Simulation summary

compound  space group  theory  DOS at the Fermi level [per eV per atom]
tetragonal nickel zinc germanide Ni₁₅Zn₄Ge  P4/mmm, tetragonal  r2SCAN meta-GGA  0.63